DFT results

formula; symmetry; theory; mean atomic volume [Å³/atom]
Ca2As; R-3m, rhombohedral; optB86b-vdW; 35.0